DFT results

r²SCAN run on BaSrCu2O4 (P4/mmm), (2 1 1) surface finished: surface energy = 0.99 J/m2
PBEsol run on Ti3IrN (Cmcm) finished: density = 8.84 g/cm³, energy above competing phases = -13 meV/atom, states at Fermi level = 0.44 per eV per atom
AFQMC on cohesion (against r2SCAN+rVV10) run on Li2MgCl4 (Imma) finished: correction by AFQMC to the cohesive energy = 0.02 eV per atom
diffusion Monte Carlo on cohesion (with LDA's fixed nodes, against r2SCAN+rVV10) run on sodium orthothioborate (Na3BS3) (C2/c) finished: correction by diffusion Monte Carlo to the cohesive energy = -0.11 eV per atom
r2SCAN+U run on strontium copper tellurate (Sr2CuTeO6) (I4/m) finished: bulk modulus = 134 GPa
r2SCAN+rVV10 run on SbAs3Te6 (P21/m), (1 0 -1) surface finished: surface energy = 0.27 J/m2
the RPA on formation and cohesion (on r2SCAN's orbitals) run on InGaAsP (Cc) finished: formation energy by the RPA = -0.38 eV per atom, cohesive energy by the RPA = 3.22 eV per atom
r2SCAN+rVV10 run on La4As3 (I-43d), (110) surface finished: surface energy = 1.13 J/m2
r2SCAN+rVV10 run on CuAlTeSe (Cc) finished: density = 5.12 g/cm³, energy above competing phases = 15 meV/atom, cohesive energy = 3.81 eV/atom
r2SCAN+rVV10 run on GdHfF7 (P21) finished: volume = 15.4 Å³/atom
r²SCAN run on Sc3Au4Zn2 (Amm2) finished: energy of formation = -0.71 eV/atom
r²SCAN run on Ti4SnSb (P-6m2) finished: shear modulus = 51 GPa, Young's modulus = 133 GPa